First-principles data

According to optB86b-vdW, Ge-IV has a calculated band gap of 0.0 eV.

At the DFT (PBE) level, a (001) film of GeO2 (about 9 Å thick, with Se for the outermost O) shows a mean distance to the nearest neighbour of 1.835 Å, a height between the outermost atoms of 10.27 Å and a distance from a replaced site to the nearest atom of the rest of the film of 2.171 Å.

At the hybrid DFT (HSE06) level, LaScAl₂O₆ [Imm2, orthorhombic] shows a calculated band gap of 5.5 eV.

At the DFT (PBEsol) level, In₂AlGaN₄ [Pm, monoclinic] (remark: doubtful: it includes the strain energy of another functional's geometry) shows an energy of mixing from InGaN2 and InAlN2 in the Pm structure of 0.678 meV/atom.